First-principles data

When CsSbClF₃ in I4̄2m is calculated with r²SCAN, the Kurtz–Perry effective second-harmonic generation coefficient dKP is 0.09 pm/V, the max. d_SHG (all polarizations parallel) is 0.13 pm/V and the nonlinear optical Miller delta δM is 0.018 pm/V.

When HIO3 in P212121 is calculated with r²SCAN, the Kurtz–Perry effective second-harmonic generation coefficient dKP is 5.60 pm/V, the max. d_SHG (all polarizations parallel) is 7.65 pm/V and the nonlinear optical Miller delta δM is 0.191 pm/V.

We ran r²SCAN on W₂MoTe₆ in P6̄m2 and found that its Kurtz–Perry effective second-harmonic generation coefficient dKP is 14.8 pm/V, its max. d_SHG (all polarizations parallel) is 21.5 pm/V and its nonlinear optical Miller delta δM is 0.007 pm/V.

When Bi₇Ta₃O₁₈ in P1 is calculated with r²SCAN, the Kurtz–Perry effective second-harmonic generation coefficient dKP is 1.48 pm/V, the max. d_SHG (all polarizations parallel) is 2.51 pm/V and the nonlinear optical Miller delta δM is 0.015 pm/V.

When As₂SO₆ in P2₁2₁2 is calculated with r²SCAN, the Kurtz–Perry effective second-harmonic generation coefficient dKP is 0.89 pm/V, the max. d_SHG (all polarizations parallel) is 1.22 pm/V and the nonlinear optical Miller delta δM is 0.076 pm/V.

When HgP2 in Pna21 is calculated with r²SCAN, the Kurtz–Perry effective second-harmonic generation coefficient dKP is 23.5 pm/V, the max. d_SHG (all polarizations parallel) is 40.3 pm/V and the nonlinear optical Miller delta δM is 0.019 pm/V.

When HfP₂S₆ in Fdd2 is calculated with r²SCAN, the Kurtz–Perry effective second-harmonic generation coefficient dKP is 8.65 pm/V, the max. d_SHG (all polarizations parallel) is 14.6 pm/V and the nonlinear optical Miller delta δM is 0.159 pm/V.

We ran r²SCAN on PbGa₂O₄ in Ama2 and found that its Kurtz–Perry effective second-harmonic generation coefficient dKP is 2.27 pm/V, its max. d_SHG (all polarizations parallel) is 5.20 pm/V and its nonlinear optical Miller delta δM is 0.097 pm/V.

When SrV₂O₆ in C222 is calculated with r²SCAN, the Kurtz–Perry effective second-harmonic generation coefficient dKP is 0.70 pm/V, the max. d_SHG (all polarizations parallel) is 0.96 pm/V and the nonlinear optical Miller delta δM is 0.038 pm/V.

We ran r²SCAN on Mg3MoO6 in R3 and found that its Kurtz–Perry effective second-harmonic generation coefficient dKP is 3.03 pm/V, its max. d_SHG (all polarizations parallel) is 6.30 pm/V and its nonlinear optical Miller delta δM is 0.088 pm/V.

We ran r²SCAN on eulytine-type Bi₄Ge₃O₁₂ and found that its Kurtz–Perry effective second-harmonic generation coefficient dKP is 1.58 pm/V, its max. d_SHG (all polarizations parallel) is 2.16 pm/V, its refr. index is 2.051 and its nonlinear optical Miller delta δM is 0.048 pm/V. In the lab, it shows a refractive index of 2.15 (mean index).

We ran r²SCAN on KLaGeS₄ in P2₁ and found that its Kurtz–Perry effective second-harmonic generation coefficient dKP is 2.70 pm/V, its max. d_SHG (all polarizations parallel) is 5.90 pm/V and its nonlinear optical Miller delta δM is 0.061 pm/V.